Simulation summary

monoclinic Cs2MnTe2 (C2/c) | PBE+U | largest atomic spin magnetic moment 4.519 μB
tetragonal MgNbO6Ta (P-421m), Nb-site Mo (Mo(Nb)), 1/4 substitution | r2SCAN meta-GGA (remark: doubtful: differences from other cells or methods may come from unequal k-meshes, smearings or other settings) | largest atomic spin magnetic moment 0.523 μB
trigonal Al3AsPSb (P3m1), neutral Sb vacancy (V(Sb)), 24-atom supercell | TPSS | largest atomic spin magnetic moment 0.072 μB
tetragonal AsB2Sb (P-4m2), neutral As vacancy (V(As)), 32-atom supercell | r2SCAN+rVV10 | largest atomic spin magnetic moment 0.113 μB
zincblende CdSe (F-43m), Cd-site Mn (Mn(Cd)), 1/16 substitution | DFT (PBE) | largest atomic spin magnetic moment 4.526 μB
inverse spinel Fe2MgO4 (Imma) | r2SCAN meta-GGA | largest atomic spin magnetic moment 4.084 μB [measured: Fe2MgO4 (spinel, Fd-3m): ordered moment 2.48 μB (for Fe, Fe3+ on octahedral B site, 14 mol% Mg on A sites, neutron diffraction)]
CrI2Cl, sheet | HSE06 hybrid DFT | largest atomic spin magnetic moment 2.974 μB
NiO8ICl (R3), sheet, 1 layer | r2SCAN meta-GGA | largest atomic spin magnetic moment 1.661 μB
rhombohedral Br2Ni (R-3m), two-dimensional structure, 1-layer slab | r2SCAN+rVV10 | largest atomic spin magnetic moment 1.538 μB
B20 CoGe, (0 0 1) slab, 6.9 Å slab | DFT (PBE) | largest atomic spin magnetic moment 0.490 μB
Br3Cl3Cr2, two-dimensional structure | PBE+rVV10L+U | largest atomic spin magnetic moment 3.028 μB
monoclinic As3Ga2In3Sb2 (Cm), neutral In vacancy (V(In)) (next to 1 As and 3 Sb), 30-atom supercell | r2SCAN meta-GGA | largest atomic spin magnetic moment 0.124 μB
WCrO4 (P-421m) | r2SCAN meta-GGA | largest atomic spin magnetic moment 2.150 μB
rhombohedral GdNaSSe (R3m), (11-20) slab, 6.1 Å slab | DFT (PBEsol) | largest atomic spin magnetic moment 6.769 μB
triclinic As3H2NaO9 (P-1), neutral As vacancy (V(As)) (site 1 of 3), 30-atom supercell | DFT (PBEsol) (remark: doubtful) | largest atomic spin magnetic moment 0.829 μB
Cu2Sb-type AlGeMn, (0 0 1) slab, 5.8 Å slab | PW91 | largest atomic spin magnetic moment 2.146 μB
tetragonal O6RuSr2Ti (P4/mmm) | HSE06 hybrid DFT | largest atomic spin magnetic moment 1.445 μB
monoclinic FLi2MnO2 (Cc), (0 1 0) slab, 4.4 Å slab | MS2 | largest atomic spin magnetic moment 3.522 μB
Ge3Si3N8 (Cc), V substituting for Ge (site 2 of 3), 1 in 6 | DFT-LDA | largest atomic spin magnetic moment 0.902 μB
tetragonal Au4Cr (I4/m), (1 1 0) slab, 13.8 Å slab | DFT (PBE) (remark: doubtful: differences from other cells or methods may come from unequal k-meshes, smearings or other settings) | largest atomic spin magnetic moment 3.592 μB
MnZn4Te5 (Cm) | DFT (PBE) | largest atomic spin magnetic moment 4.268 μB
2H-CuGaO2 (P63/mmc), Cu-site Mn (Mn(Cu)), 1/8 substitution | DFT (PBE) (remark: doubtful) | largest atomic spin magnetic moment 3.298 μB
CdCl2-type Cl2Co, two-dimensional structure, 4-layer slab | DFT (PBE) | largest atomic spin magnetic moment 2.456 μB
rhombohedral CdMnSeTe (R3m), (11-20) slab, 6.5 Å slab | DFT (PBE) (remark: not the ground state) | largest atomic spin magnetic moment 4.801 μB